Relaxed structures from a DFT study of HNMe2 adsorbed on Ge(111), with one Cl on each top Ge atom

They can include metastable forms and reference structures, such as a clean host or a free molecule. Learned potentials proposed many of the starting structures, and made any amorphous part.

A slab (C2Cl9Ge54H16N), relaxed in r2SCAN+rVV10 with the first 27 atoms held:
82
Lattice="11.9997 0 0 -5.9999 10.3921 0 0 0 32" pbc="T T F"
H 0 0 5
H 4 0 5
H 8 0 5
H -2 3.464 5
H 2 3.464 5
H 6 3.464 5
H -4 6.928 5
H 0 6.928 5
H 4 6.928 5
Ge 0 0 6.541
Ge 4 0 6.541
Ge 8 0 6.541
Ge -2 3.464 6.541
Ge 2 3.464 6.541
Ge 6 3.464 6.541
Ge -4 6.928 6.541
Ge 0 6.928 6.541
Ge 4 6.928 6.541
Ge 0 2.309 7.357
Ge 4 2.309 7.357
Ge 8 2.309 7.357
Ge -2 5.773 7.357
Ge 2 5.773 7.357
Ge 6 5.773 7.357
Ge -4 9.237 7.357
Ge 0 9.237 7.357
Ge 4 9.237 7.357
Ge 0.003 2.307 9.793
Ge 4.004 2.305 9.793
Ge 8.003 2.308 9.794
Ge -1.997 5.772 9.793
Ge 2.002 5.771 9.793
Ge 6.003 5.771 9.793
Ge -3.997 9.235 9.793
Ge 0.002 9.238 9.793
Ge 4.002 9.236 9.793
Ge 2.005 1.152 10.613
Ge 6.006 1.153 10.62
Ge 10.005 1.152 10.614
Ge 0.004 4.616 10.615
Ge 4.004 4.614 10.61
Ge 8.005 4.616 10.614
Ge -1.995 8.081 10.613
Ge 2.002 8.081 10.61
Ge 6.004 8.08 10.612
Ge 2.007 1.151 13.061
Ge 6.007 1.152 13.071
Ge 10.005 1.151 13.063
Ge 0.006 4.615 13.063
Ge 4.005 4.611 13.056
Ge 8.006 4.615 13.063
Ge -1.993 8.081 13.061
Ge 2.002 8.081 13.056
Ge 6.004 8.078 13.061
Ge -1.992 3.46 13.841
Ge 2.007 3.459 13.841
Ge 6.007 3.463 13.844
Ge -3.992 6.925 13.835
Ge 0.007 6.924 13.841
Ge 4.001 6.92 13.823
Ge -5.991 10.387 13.836
Ge -1.993 10.388 13.845
Ge 2.01 10.386 13.845
Cl -1.99 3.456 15.996
Cl 2.014 3.455 15.994
Cl 6.008 3.483 15.999
Cl -3.981 6.935 15.992
Cl 0.012 6.925 15.994
Cl 3.979 6.903 15.978
Cl -5.974 10.384 15.993
Cl -1.993 10.383 15.997
Cl 2.032 10.369 16
H 5.976 8.055 17.633
H 6.751 6.091 18.643
N 5.854 7.981 18.635
H 4.632 9.68 18.647
H 4.975 6.02 18.651
H 3.713 8.158 18.657
C 5.852 6.581 19.019
C 4.628 8.656 19.022
H 5.857 6.505 20.108
H 4.567 8.697 20.112

A slab (C2Cl9Ge54H16N), relaxed in r2SCAN+rVV10 with the first 27 atoms held:
82
Lattice="11.9997 0 0 -5.9999 10.3921 0 0 0 32" pbc="T T F"
H 0 0 5
H 4 0 5
H 8 0 5
H -2 3.464 5
H 2 3.464 5
H 6 3.464 5
H -4 6.928 5
H 0 6.928 5
H 4 6.928 5
Ge 0 0 6.541
Ge 4 0 6.541
Ge 8 0 6.541
Ge -2 3.464 6.541
Ge 2 3.464 6.541
Ge 6 3.464 6.541
Ge -4 6.928 6.541
Ge 0 6.928 6.541
Ge 4 6.928 6.541
Ge 0 2.309 7.357
Ge 4 2.309 7.357
Ge 8 2.309 7.357
Ge -2 5.773 7.357
Ge 2 5.773 7.357
Ge 6 5.773 7.357
Ge -4 9.237 7.357
Ge 0 9.237 7.357
Ge 4 9.237 7.357
Ge 0.003 2.308 9.794
Ge 4.002 2.307 9.793
Ge 8.003 2.306 9.793
Ge -1.996 5.772 9.793
Ge 2.003 5.771 9.793
Ge 6.003 5.771 9.793
Ge -3.997 9.237 9.793
Ge 0.001 9.236 9.792
Ge 4.003 9.236 9.793
Ge 2.004 1.153 10.618
Ge 6.004 1.152 10.614
Ge 10.005 1.152 10.616
Ge 0.005 4.615 10.617
Ge 4.005 4.615 10.612
Ge 8.005 4.615 10.611
Ge -1.996 8.08 10.615
Ge 2.002 8.081 10.61
Ge 6.005 8.08 10.612
Ge 2.005 1.152 13.068
Ge 6.006 1.15 13.062
Ge 10.006 1.151 13.066
Ge 0.007 4.615 13.066
Ge 4.006 4.615 13.06
Ge 8.009 4.614 13.059
Ge -1.994 8.08 13.064
Ge 2.001 8.082 13.056
Ge 6.006 8.08 13.059
Ge -1.992 3.46 13.844
Ge 2.01 3.462 13.846
Ge 6.009 3.46 13.833
Ge -3.994 6.922 13.836
Ge 0.007 6.924 13.842
Ge 4.003 6.927 13.825
Ge -5.993 10.386 13.845
Ge -1.993 10.389 13.843
Ge 2.007 10.388 13.841
Cl -1.992 3.461 15.997
Cl 2.033 3.472 16.001
Cl 6.027 3.453 15.99
Cl -3.989 6.908 15.994
Cl 0.013 6.924 15.996
Cl 3.985 6.942 15.981
Cl -1.988 10.387 15.997
Cl 2.009 10.384 15.995
Cl 6.011 10.366 16
H 5.973 5.738 17.64
H 4.651 4.073 18.627
H 3.703 5.578 18.633
N 5.841 5.795 18.643
H 4.926 7.739 18.676
H 6.705 7.701 18.687
C 4.623 5.095 19.008
C 5.81 7.189 19.046
H 4.547 5.046 20.097
H 5.802 7.25 20.136

A slab (C2Cl9Ge54H16N), relaxed in r2SCAN+rVV10 with the first 27 atoms held:
82
Lattice="11.9997 0 0 -5.9999 10.3921 0 0 0 32" pbc="T T F"
H 0 0 5
H 4 0 5
H 8 0 5
H -2 3.464 5
H 2 3.464 5
H 6 3.464 5
H -4 6.928 5
H 0 6.928 5
H 4 6.928 5
Ge 0 0 6.541
Ge 4 0 6.541
Ge 8 0 6.541
Ge -2 3.464 6.541
Ge 2 3.464 6.541
Ge 6 3.464 6.541
Ge -4 6.928 6.541
Ge 0 6.928 6.541
Ge 4 6.928 6.541
Ge 0 2.309 7.357
Ge 4 2.309 7.357
Ge 8 2.309 7.357
Ge -2 5.773 7.357
Ge 2 5.773 7.357
Ge 6 5.773 7.357
Ge -4 9.237 7.357
Ge 0 9.237 7.357
Ge 4 9.237 7.357
Ge 0.003 2.307 9.794
Ge 4.002 2.307 9.793
Ge 8.003 2.307 9.793
Ge -1.996 5.771 9.793
Ge 2.002 5.771 9.793
Ge 6.003 5.772 9.793
Ge -3.996 9.237 9.793
Ge 0.002 9.233 9.792
Ge 4.002 9.236 9.793
Ge 6.004 1.149 10.609
Ge 2.004 1.153 10.616
Ge 10.004 1.153 10.616
Ge 0.004 4.615 10.618
Ge 4.004 4.617 10.612
Ge 8.005 4.616 10.611
Ge -1.996 8.079 10.615
Ge 2.004 8.079 10.614
Ge 6.004 8.081 10.611
Ge 6.005 1.145 13.054
Ge 2.006 1.152 13.066
Ge 10.006 1.152 13.066
Ge 0.006 4.614 13.068
Ge 4.005 4.615 13.06
Ge 8.006 4.615 13.059
Ge -1.995 8.079 13.065
Ge 2.004 8.08 13.062
Ge 6.005 8.082 13.059
Ge -1.995 3.46 13.845
Ge 2.01 3.461 13.846
Ge 6.007 3.454 13.823
Ge -3.996 6.923 13.836
Ge 0.007 6.923 13.843
Ge 4.008 6.925 13.834
Ge -5.993 10.388 13.844
Ge -1.993 10.387 13.842
Ge 2.007 10.388 13.841
Cl 6.014 3.42 15.978
Cl 2.034 3.468 16
Cl 9.992 3.467 16
Cl 0.011 6.921 15.997
Cl 4.016 6.939 15.991
Cl 7.996 6.925 15.994
Cl -5.988 10.382 15.996
Cl -1.986 10.385 15.995
Cl 2.008 10.386 15.995
H 5.959 5.717 17.635
H 4.719 3.805 18.628
H 3.855 5.359 18.597
N 5.936 5.576 18.638
H 7.2 3.838 18.685
H 8.022 5.416 18.701
C 4.733 4.846 18.994
C 7.14 4.878 19.052
H 4.639 4.813 20.082
H 7.18 4.843 20.143

A slab (C2Cl9Ge54H16N), relaxed in r2SCAN+rVV10 with the first 27 atoms held:
82
Lattice="11.9997 0 0 -5.9999 10.3921 0 0 0 32" pbc="T T F"
H 0 0 5
H 4 0 5
H 8 0 5
H -2 3.464 5
H 2 3.464 5
H 6 3.464 5
H -4 6.928 5
H 0 6.928 5
H 4 6.928 5
Ge 0 0 6.541
Ge 4 0 6.541
Ge 8 0 6.541
Ge -2 3.464 6.541
Ge 2 3.464 6.541
Ge 6 3.464 6.541
Ge -4 6.928 6.541
Ge 0 6.928 6.541
Ge 4 6.928 6.541
Ge 0 2.309 7.357
Ge 4 2.309 7.357
Ge 8 2.309 7.357
Ge -2 5.773 7.357
Ge 2 5.773 7.357
Ge 6 5.773 7.357
Ge -4 9.237 7.357
Ge 0 9.237 7.357
Ge 4 9.237 7.357
Ge 0.002 2.306 9.793
Ge 4.002 2.306 9.793
Ge 8.002 2.307 9.793
Ge -1.997 5.772 9.793
Ge 2.002 5.77 9.792
Ge 6.003 5.771 9.793
Ge -3.997 9.236 9.794
Ge 0.003 9.236 9.793
Ge 4.002 9.236 9.793
Ge 2.004 1.152 10.616
Ge 6.004 1.152 10.614
Ge 10.004 1.152 10.615
Ge 0.004 4.615 10.613
Ge 4.004 4.614 10.611
Ge 8.004 4.616 10.614
Ge -1.995 8.08 10.615
Ge 2.004 8.077 10.612
Ge 6.004 8.08 10.614
Ge 2.006 1.151 13.066
Ge 6.009 1.153 13.061
Ge 10.002 1.154 13.063
Ge 0.007 4.619 13.062
Ge 4.006 4.616 13.06
Ge 8.006 4.617 13.063
Ge -1.993 8.082 13.065
Ge 2.006 8.097 13.058
Ge 6.006 8.082 13.063
Ge 4.011 -0.001 13.842
Ge -1.991 3.462 13.839
Ge 2.007 3.461 13.839
Ge 6.007 3.46 13.838
Ge -3.992 6.925 13.84
Ge 0.013 6.929 13.835
Ge 4.003 6.926 13.829
Ge -5.996 10.391 13.839
Ge 8.007 0.006 13.857
Cl 6.014 3.448 15.993
Cl 10.006 3.447 15.995
Cl 2.011 3.461 15.995
Cl -3.99 6.922 15.996
Cl 0.006 6.907 15.998
Cl 4.02 6.902 15.991
Cl 1.984 10.298 16.006
Cl -1.983 10.382 15.997
Cl 6.001 10.38 15.997
H 2.045 8.028 17.699
H 4.096 9.013 18.276
N 2.058 8.626 18.516
H 0.1 8.089 19.005
C 3.403 8.694 19.056
H 3.761 7.738 19.473
C 1.078 8.164 19.481
H 1.325 7.187 19.927
H 3.432 9.436 19.858
H 1.002 8.89 20.294
